CsBaVO₄ (space group Pnma, No. 62); DFT (r2SCAN); modulus of rigidity: 15 GPa; Young's modulus E: 42 GPa
Ti₃TaOs₅Ge(100) surface (space group P2₁/m, No. 11); DFT (r2SCAN); specific surface energy: 2.87 J/m^2
Ca₂₇PdC₂₇Se₈ (space group P6̄m2, No. 187); B3LYP; computed bandgap: 2.21 eV
ordered ScGa₀.₅Al₀.₅Te₃ (space group P2₁/m, No. 11), H interstitial defect; r2SCAN, against HSE06's band edges; donor ionization energy: 0.97 eV; deepest defect transition level, from the nearer of the VBM and CBM: 0.50 eV; acceptor ionization energy: 0.50 eV; H⁺ interstitial formation energy at the valence band edge: 1.30 eV
K₄Ti₃Cl₁₀ (space group P2₁/c, No. 14); r2SCAN+U; net magnetic moment μ: 0.00 μB per atom
Mg₃Zn₁₆AlO(OH)₂₀F₁₉ (space group P1, No. 1); DFT (r2SCAN); hole polaron level above the VBM: 2.54 eV; E_ST(h⁺): 1.02 eV
PtSbTe (space group P2₁3, No. 198); DFT (r2SCAN); formation energy per atom: -0.43 eV per atom
Sc7Si6S (space group Pmmn); DFT (r2SCAN); formation energy per atom: -1.05 eV per atom